Simulation summary

Compound & Space group & System & Method & Remark & Result \\
\hline
Ti2PdN & R-3m & - & DFT-r2SCAN & - & density of states within about 0.2 eV of the Fermi energy 0.552 states/eV per atom; average band velocity magnitude at EF 3.397 10⁵ m/s \\
Zr4NbZn5 & P4/mmm & (110) surface, 7.1 Å film & optB88-vdW & - & density of states within about 0.2 eV of the Fermi energy 1.020 states/eV per atom \\
orthorhombic BaMgAg (001) surface & No. 62 & 4.5 Å film & DFT-r2SCAN & - & density of states within about 0.2 eV of the Fermi energy 0.865 states/eV per atom \\
MgSc2B6 & - & (10-10) film, about 14 Å thick ({11-20} on the underlying hexagonal axes) & optB88-vdW & - & density of states within about 0.2 eV of the Fermi energy 0.229 states/eV per atom \\
rhombohedral Ni3Cu2 (10-11) surface & No. 166 & 4.3 Å film & DFT-PBEsol & - & density of states within about 0.2 eV of the Fermi energy 1.339 states/eV per atom; near-EF spin polarization -73.57 %; largest local magnetic moment (spin contribution) 0.735 μB \\
Co3NiSiGe & Pmn21 & (100) surface, 7.4 Å film & DFT-PBEsol & - & density of states within about 0.2 eV of the Fermi energy 1.025 states/eV per atom; near-EF spin polarization -44.00 %; largest local magnetic moment (spin contribution) 1.209 μB \\
Zr2Ta3Ge4 & P21/c & (010) surface, 10.4 Å film & HSEsol & - & density of states within about 0.2 eV of the Fermi energy 0.319 states/eV per atom \\
AgAl & P4/nmm & - & DFT-HSE06 & - & density of states within about 0.2 eV of the Fermi energy 0.257 states/eV per atom \\
monoclinic Ni3In4 (110) surface & No. 12 & 7.8 Å film & DFT-r2SCAN & doubtful & density of states within about 0.2 eV of the Fermi energy 0.670 states/eV per atom \\
Zr4TiIn3 & I4/mmm & - & DFT-HSE06 & - & density of states within about 0.2 eV of the Fermi energy 0.740 states/eV per atom \\
monoclinic Ir2Co5 & No. 12 & - & DFT-PBEsol & - & density of states within about 0.2 eV of the Fermi energy 1.585 states/eV per atom; near-EF spin polarization 0.09 %; largest local magnetic moment (spin contribution) 0.915 μB \\
BaPdGe3 & - & (100)-oriented slab, about 9 Å thick & DFT-HSE06 & doubtful & density of states within about 0.2 eV of the Fermi energy 0.314 states/eV per atom \\
C40 NbSi2 & P6222 & (0001) surface, 11.0 Å film & r²SCAN+rVV10 & - & density of states within about 0.2 eV of the Fermi energy 0.712 states/eV per atom \\
monoclinic NbW4 (100) surface & No. 12 & 13.0 Å film & DFT-HSE06 & - & density of states within about 0.2 eV of the Fermi energy 0.434 states/eV per atom \\
monoclinic Ca3Pt4Ga2 (010) surface & No. 12 & 6.4 Å film & WC & doubtful & density of states within about 0.2 eV of the Fermi energy 0.450 states/eV per atom \\
NbZnGa & P4/nmm & (100) surface, 9.2 Å film & DFT-r2SCAN & - & density of states within about 0.2 eV of the Fermi energy 0.543 states/eV per atom \\